Calculated properties

ordered GaTe$_{0.5}$Se$_{0.5}$ [R3m], isolated sheet, 3-layer / r2SCAN meta-GGA (remark: doubtful) / ionization energy: 4.67 eV
(110)-oriented 3C-carborundum surface [F-43m], 4.7 Å thick hydrogen-passivated film / PBE0@PBE / ionization energy: 6.23 eV